Mn$_{3}$Co$_{3}$Pt$_{2}$ in P4mm, +1.2% uniaxial strain along [110]; PET-OMat-S (machine-learned potential) (remark: not the ground state); total energy per atom referenced to zero strain 1.030 meV per atom; uniaxial normal stress (compression negative) 2.109 GPa
CaSrTi$_{2}$O$_{6}$ in Pmm2; HSE03; calculated lowest direct bandgap 3.691 eV